ScOBr [C2/m] by r2SCAN+D4 (remark: or more) => largest principal value of the conduction-band effective mass tensor 50 m_0